{"formula": "intergranular diffusion of Pt along the Σ5 (210)[001] symmetrical tilt boundary in fcc Ir", "xc": "DFT-r2SCAN", "remark": "this method missed its lab check", "relative stability of substitutional Pt (energy above the lowest-energy Pt state there) [eV]": 0.00, "energy of the Pt–vacancy pair on the Ir lattice sites above the Pt ground-state configuration there [eV]": 1.28, "E(Pt interstitial or interstitialcy) − E(most stable Pt state there) [eV]": 1.95}